Simulation summary

With r2SCAN with HSE06 band edges, we obtain for the point defect $\mathrm{Mg_{Ga}}$ in Ba$_2$InGaO$_5$ [Imma, no. 74] (remark: further charges may be stable) a transition level above valence band (0/-1) of 0.35 eV and a transition level below conduction band (0/-1) of 2.56 eV.

Calculations on the point defect $\mathrm{C_{O}}$ in CuNbO$_3$ [P2$_1$/c, no. 14] (site 4e at 0.05 0.06 0.81) with r2SCAN with HSE06 band edges yield a transition level above valence band (+2/0) of 0.49 eV, a transition level below conduction band (+2/0) of 1.33 eV, a transition level above valence band (-1/-2) of 1.42 eV and a transition level below conduction band (-1/-2) of 0.40 eV.

With HSE, we obtain for H_i in tetragonal BiAl2Se4 [#126] a transition level above valence band (+1/-1) of 2.01 eV and a transition level below conduction band (+1/-1) of 1.01 eV.

With r2SCAN+rVV10 with HSE06 band edges, we obtain for the point defect $\mathrm{F_{Te}}$ in Mg$_2$HgTe$_3$ [Cc, no. 9] (site 4a at 0.37 0.09 0.12) a transition level above valence band (+1/-1) of 1.21 eV, a transition level below conduction band (+1/-1) of 0.86 eV, a transition level above valence band (-1/-3) of 1.95 eV and a transition level below conduction band (-1/-3) of 0.12 eV.

With r2SCAN+rVV10 with HSE06 band edges, we obtain for P vacancy in Sr2CaP2 [Ibam] a transition level above valence band (+2/+1) of 0.75 eV, a transition level below conduction band (+2/+1) of 1.21 eV, a transition level above valence band (+1/0) of 1.56 eV and a transition level below conduction band (+1/0) of 0.41 eV.

Calculations on a nearest-neighbor $\mathrm{V_{In}}$–$\mathrm{N_{P}}$ pair in cubic InP [F$\bar{4}$3m, no. 216] with HSE (remark: N_P–v_In(+3) can rearrange into a lower defect; the host may rearrange around N_P–v_In(+3); N_P–v_In(+1) can rearrange into a lower defect; the host may rearrange around N_P–v_In(+1); N_P–v_In can rearrange into a lower defect) yield a transition level above valence band (+3/+1) of 0.40 eV and a transition level below conduction band (+3/+1) of 0.95 eV.

Calculations on the point defect $\mathrm{Be_{B}}$ in Li$_4$Ca(BO$_3$)$_2$ [Pnnm, no. 58] with HSE yield a transition level above valence band (+1/0) of 0.90 eV, a transition level below conduction band (+1/0) of 5.78 eV, a transition level above valence band (0/-1) of 1.28 eV and a transition level below conduction band (0/-1) of 5.40 eV.

With r²SCAN, we obtain for a complex of vanadium incorporated on the Si sublattice and P incorporated on the Si sublattice in 4H-SiC [P6$_3$mc, no. 186] a transition level above valence band (+2/+1) of 0.47 eV and a transition level above valence band (+1/0) of 1.31 eV.

Calculations on B vacancy in BaGa(BO3)F2 [P63/m] with HSE yield a transition level above valence band (+2/+1) of 1.78 eV, a transition level below conduction band (+2/+1) of 5.43 eV, a transition level above valence band (+1/-1) of 3.08 eV, a transition level below conduction band (+1/-1) of 4.13 eV, a transition level above valence band (-1/-3) of 4.27 eV and a transition level below conduction band (-1/-3) of 2.94 eV.

Calculations on Bi on Pb's site in Pb2B2O5 [P1] (site 1a at 0.75 0.49 0.17) with r2SCAN with HSE06 band edges (remark: further charges may be stable) yield a transition level above valence band (+1/0) of 2.91 eV, a transition level below conduction band (+1/0) of 0.85 eV, a transition level above valence band (0/-1) of 2.93 eV and a transition level below conduction band (0/-1) of 0.84 eV.

Calculations on the point defect $\mathrm{V_{O}}$ in Dy$_2$O$_3$ [P$\bar{3}$m1, no. 164] (site 1a at 0 0 0) with r2SCAN with HSE06 band edges (remark: further charges may be stable; 4f levels left out) yield a transition level above valence band (+2/0) of 4.17 eV and a transition level below conduction band (+2/0) of 1.58 eV.

Calculations on the point defect $\mathrm{O_{P}}$ in ordered Ga$_{0.75}$Al$_{0.25}$P [I$\bar{4}$2m, no. 121] with HSE yield a transition level above valence band (+1/0) of 1.49 eV, a transition level below conduction band (+1/0) of 0.80 eV, a transition level above valence band (0/-1) of 1.60 eV and a transition level below conduction band (0/-1) of 0.69 eV.